With r2SCAN+rVV10, we obtain for HfK2Br4Cl2 (C2/m) an electron density of states mass of 3.8 m_e, an effective density of conduction states at 300 K of 1.9e+20 per cm³, a distance to the next conduction band of 0.15 eV, a hole mass of 1.4 m_e, a hole density of states mass of 2.9 m_e and an effective density of valence states at 300 K of 1.2e+20 per cm³.